First-principles data

GGA-PBEsol predicts that orthorhombic AgCuRh<sub>2</sub>Zr<sub>8</sub> [Pmmm] (1/1 superlattice) has a calculated energy band gap of 0.00 eV.
HSE gives rhombohedral BCGa<sub>2</sub>Hf<sub>4</sub> [R3m] (1/1 superlattice) a calculated energy band gap of 0.00 eV.
HSE06+D3 gives monoclinic Al<sub>2</sub>Cl<sub>2</sub>SSe [Pm] a calculated energy band gap of 4.74 eV.
HSE predicts that CsAg2I2Br [Cmcm] has a calculated energy band gap of 3.38 eV.
DFT-LDA gives tetragonal Fe<sub>2</sub>Ni<sub>3</sub>Pt [P4/mmm] a calculated energy band gap of 0.00 eV.
HSE gives rhombohedral AsBiSc<sub>2</sub> [R-3m] a calculated energy band gap of 0.00 eV.
DD-r²SCANH gives orthorhombic O<sub>2</sub>PbSn [Pmn2<sub>1</sub>] (2/2 superlattice) a calculated energy band gap of 2.51 eV.
HSE predicts that monoclinic As<sub>2</sub>Ge<sub>2</sub>K<sub>4</sub>PSbSn<sub>2</sub> [Cm] (1/1 superlattice) has a calculated energy band gap of 0.57 eV.